Simulation summary

Formula, Method, Distance to the nearest Ir atom (at the step's foot) [Å], Bader charge (at the step's foot) [e], Magnitude of its Hirshfeld spin moment (at the step's foot) [μB]
stepped Ir(100) surface with a single Cr adatom at a close-packed step, r2SCAN+rVV10, 2.55, 0.95, 3.50